First-principles data

With MS0, we obtain for YRuSn2 [Cmcm] a density of electronic states g(E) within roughly 0.2 eV on either side of the Fermi level of 0.392 states/eV per atom.
Calculations on a (001) film of PdAu2Cu2Zn2 (about 12 Å thick (on the ordered crystal's own axes), with Cd for the outermost Au) with r2SCAN (remark: doubtful) yield a density of electronic states g(E) within roughly 0.2 eV on either side of the Fermi level of 0.366 states/eV per atom.
Calculations on the (110) surface of Mg-Ag-Sn compound MgAg8Sn2 [C2/m] (7.9 Å thin film) with PBEsol yield a density of electronic states g(E) within roughly 0.2 eV on either side of the Fermi level of 0.446 states/eV per atom.
Calculations on the gold bismuth antimonide AuBi2Sb [R-3m] with HSE06 yield a density of electronic states g(E) within roughly 0.2 eV on either side of the Fermi level of 0.420 states/eV per atom and a Fermi-surface average of vF of 13.16 10⁵ m/s.
With r2SCAN+SOC, we obtain for the (11-20) surface of hafnium gallium tin nitride Hf4GaSnN2 [P-6m2] (4.8 Å thin film) a density of electronic states g(E) within roughly 0.2 eV on either side of the Fermi level of 0.536 states/eV per atom.
Calculations on the (100) surface of W-Fe-Ni compound WFe2Ni [I-4m2] (5.4 Å thin film) with r2SCAN+rVV10 yield a density of electronic states g(E) within roughly 0.2 eV on either side of the Fermi level of 0.814 states/eV per atom, a spin polarization ratio near the Fermi energy of -46.72 % and a largest single-site spin moment (m_max) of 3.083 Bohr magnetons.
Calculations on the (100) surface of barium nickel ruthenium germanide BaNiRuGe2 [I-4m2] (6.1 Å thin film) with r2SCAN+rVV10 yield a density of electronic states g(E) within roughly 0.2 eV on either side of the Fermi level of 0.463 states/eV per atom.
Calculations on MgVN2 [R-3m] with r2SCAN yield a density of electronic states g(E) within roughly 0.2 eV on either side of the Fermi level of 0.217 states/eV per atom, a Fermi-surface average of vF of 2.112 10⁵ m/s, a spin polarization ratio near the Fermi energy of 70.94 % and a largest single-site spin moment (m_max) of 0.894 Bohr magnetons.
With PBEsol, we obtain for the (001) surface of Mg-Rh-Cu compound Mg5Rh6Cu [Immm] (6.5 Å thin film) a density of electronic states g(E) within roughly 0.2 eV on either side of the Fermi level of 1.367 states/eV per atom.
Calculations on the (110) surface of Ba-Au-Ag compound Ba4AuAg2 [C2/m] (13.8 Å thin film) with r2SCAN yield a density of electronic states g(E) within roughly 0.2 eV on either side of the Fermi level of 0.773 states/eV per atom.
Calculations on the Pt-Pd compound Pt7Pd2 [P-31m] with PBEsol yield a density of electronic states g(E) within roughly 0.2 eV on either side of the Fermi level of 1.837 states/eV per atom, a GH of 69.83 GPa, a Hill-averaged Young's modulus of 192.9 GPa, an elastic modulus C11 of 378.9 GPa, an elastic modulus C12 of 228.7 GPa and an elastic modulus C13 of 209.3 GPa.
Calculations on the Ba-Pt-Al compound BaPt2Al2 [I4/mmm] with r2SCAN yield a density of electronic states g(E) within roughly 0.2 eV on either side of the Fermi level of 0.418 states/eV per atom.
Calculations on the (001) surface of Sr2Rh3Sb4 [Fmmm] (13.3 Å film) with vdW-DF3-opt2 yield a density of electronic states g(E) within roughly 0.2 eV on either side of the Fermi level of 0.624 states/eV per atom.
Calculations on the (110) surface of Sc-V compound ScV2 [I4/mmm] (11.2 Å thin film) with PBEsol yield a density of electronic states g(E) within roughly 0.2 eV on either side of the Fermi level of 1.312 states/eV per atom.
Calculations on a (110) film of Zr5In3 (about 8 Å thick ({101} on the underlying tetragonal axes), with Ga for the outermost In) with PBEsol yield a density of electronic states g(E) within roughly 0.2 eV on either side of the Fermi level of 1.370 states/eV per atom.
Calculations on the (110) surface of Ta-Sn compound Ta2Sn [I4/mmm] (10.0 Å thin film) with HSE06 yield a density of electronic states g(E) within roughly 0.2 eV on either side of the Fermi level of 0.706 states/eV per atom.
Calculations on the (110) surface of Sc2PtSn [P4/mmm] (6.9 Å film) with r2SCAN yield a density of electronic states g(E) within roughly 0.2 eV on either side of the Fermi level of 0.455 states/eV per atom.
Calculations on the (010) surface of Ti2TaAl3 [Cmmm] (17.8 Å film) with HISS yield a density of electronic states g(E) within roughly 0.2 eV on either side of the Fermi level of 0.419 states/eV per atom.
Calculations on a (11-20) film of Zr4GeC2As (about 8 Å thick) with optB88-vdW yield a density of electronic states g(E) within roughly 0.2 eV on either side of the Fermi level of 0.411 states/eV per atom.
Calculations on the Ag-Au-Sn compound AgAuSn [F-43m] with HSE06 yield a density of electronic states g(E) within roughly 0.2 eV on either side of the Fermi level of 0.327 states/eV per atom and a Fermi-surface average of vF of 12.74 10⁵ m/s.
With LDA, we obtain for the (001) surface of zirconium cobalt germanide ZrCo4Ge6 [I-42m] (8.5 Å thin film) a density of electronic states g(E) within roughly 0.2 eV on either side of the Fermi level of 0.537 states/eV per atom.
With PBEsol, we obtain for the (10-11) surface of Ni-Cu-Ga compound NiCu8Ga6 [R-3] (11.0 Å thin film) a density of electronic states g(E) within roughly 0.2 eV on either side of the Fermi level of 0.346 states/eV per atom.
With r2SCAN+D3(BJ), we obtain for a sheet of V2MoSe6 [C2/m] (2 layers) (remark: doubtful) a density of electronic states g(E) within roughly 0.2 eV on either side of the Fermi level of 0.294 states/eV per atom.
Calculations on a slab cut parallel to the (010) plane of Rh-Cu-Zn compound Rh3CuZn2 (slab thickness ca. 13 Å, Miller indices {110} in the underlying cubic lattice, Au substitution at the outermost Cu positions) with HSEsol yield a density of electronic states g(E) within roughly 0.2 eV on either side of the Fermi level of 0.649 states/eV per atom.